Computed values

With r2SCAN, we obtain for N interstitial at the perfect 60° dislocation in Si (silicon) (Fd-3m) (Burgers vector 1/2⟨110⟩, line along ⟨110⟩, glide plane (111), core structure: glide set, with a 5/7 ring and its core atoms paired along the line, one defect per 15.4 Å of line) (remark: this method missed its lab check) a defect–dislocation binding energy at EF = EV + 0.21 eV, positive for attraction of 1.91 eV and a defect–dislocation binding energy at EF = EV + 0.34 eV, positive for attraction of 1.94 eV. With RPBE on PBEsol geometries, we obtain for Co_W at the 1/2⟨111⟩ edge dislocation in W (tungsten) (Im-3m) (Burgers vector 1/2⟨111⟩, line along ⟨112⟩, glide plane (110), one defect per 7.7 Å of line) (remark: the same calculation in r2SCAN missed its lab check) a binding energy to the dislocation (positive = attractive) of 1.56 eV. Calculations on As_Ga at the Ga core of the 90° Shockley partial dislocation in GaAs (gallium arsenide) (F-43m) (Burgers vector 1/6⟨112⟩, line along ⟨110⟩, glide plane (111), core structure: glide set, with the double-period reconstruction, one defect per 16.0 Å of line) with dielectric-dependent r²SCAN hybrid on r²SCAN geometries (remark: the same calculation in r2SCAN missed its lab check in Si; includes the potential of a charged line, which depends on the cell) yield a defect–dislocation binding energy at midgap EF, q = +2 at the core and q = +1 in the bulk, positive for attraction of 1.64 eV. With HSE06 on r²SCAN geometries, we obtain for Si-site B at the Si-core 90° partial (Shockley type, basal plane) in SiC (silicon carbide) (P6_3mc) (4H polytype, Burgers vector 1/3⟨1-100⟩, line along ⟨11-20⟩, glide plane (0001), core structure: glide set, with the double-period reconstruction, one defect per 12.3 Å of line) (remark: the same calculation in r2SCAN missed its lab check in Si) a defect–dislocation binding energy at midgap EF, q = +1 at the core and q = -1 in the bulk, positive for attraction of 0.99 eV, a defect–dislocation interaction energy at defect charge q = 0, with attraction counted as positive of 2.20 eV and a defect–dislocation interaction energy at defect charge q = -1, with attraction counted as positive of 0.60 eV. Calculations on Sn replacing Ga at a screw-type threading dislocation with a c-type Burgers vector in GaN (gallium nitride) (P6_3mc) (Burgers vector [0001], line along [0001], lowest core structure found, one defect per 10.4 Å of line) with HSE06 on r²SCAN geometries (remark: the same calculation in r2SCAN missed its lab check in Si) yield a defect–dislocation interaction energy at defect charge q = +1, with attraction counted as positive of 0.50 eV. Calculations on B dopant on the Ge lattice site at the Shockley partial with 90° between its line and Burgers vector in Ge (germanium) (Fd-3m) (Burgers vector 1/6⟨112⟩, line along ⟨110⟩, glide plane (111), core structure: glide set, with the double-period reconstruction, one defect per 16.1 Å of line) with HSE06 on r²SCAN geometries (remark: the same calculation in r2SCAN missed its lab check in Si; an electronic state is unsure) yield a defect–dislocation interaction energy at defect charge q = -1, with attraction counted as positive of 0.38 eV. Calculations on substitutional Mn solute on the Ru site at the core of a basal-slip ⟨a⟩ edge dislocation in Ru (ruthenium) (P6_3/mmc) (Burgers vector 1/3⟨11-20⟩, line along ⟨1-100⟩, glide plane (0001), one defect per 9.3 Å of line) with PBEsol (remark: the same calculation in r2SCAN missed its lab check in other metals) yield a binding energy to the dislocation (positive = attractive) of 0.47 eV. With RPBE on PBEsol geometries, we obtain for interstitial boron at an edge dislocation with Burgers vector along ⟨100⟩ in Mo (molybdenum) (Im-3m) (Burgers vector ⟨100⟩, line along ⟨011⟩, glide plane (011), one defect per 8.9 Å of line) (remark: the same calculation in r2SCAN missed its lab check in other metals) a binding energy to the dislocation (positive = attractive) of 3.09 eV. Calculations on the Rh vacancy at the 60° 1/2⟨110⟩ dislocation in Rh (rhodium) (Fm-3m) (Burgers vector 1/2⟨110⟩, line along ⟨110⟩, glide plane (111), one defect per 8.0 Å of line) with PBEsol (remark: the same calculation in r2SCAN missed its lab check in other metals) yield a binding energy to the dislocation (positive = attractive) of 0.87 eV.